First-principles data

crystal; symmetry; method; remark; formation energy [eV atom⁻¹]
cubic IrInP; F4̄3m; DFT (LDA); -; 0.0
orthorhombic Eu₂PtCu₂Si₅; Ibam; PBE+U; -; -0.5
monoclinic Sr₄MnFeO₆; Cc; PBE+U; -; -2.6
WMoSe2Te2; P-6m2; MACE-MPA-0 (machine-learned potential); doubtful: it includes the strain energy of another functional's geometry; -0.4
cubic LiRhNiBi; F4̄3m; MACE-MPA-0 (machine-learned potential); -; -0.1
trigonal MgCd₂S₂Se; P3m1; MACE-MPA-0 (machine-learned potential); -; -0.9
tetragonal NaMnWO₄; P4₁22; PBE+U; -; -2.1
trigonal MgSiN₂; P3m1; PET-OMAD-S (machine-learned potential); -; -1.0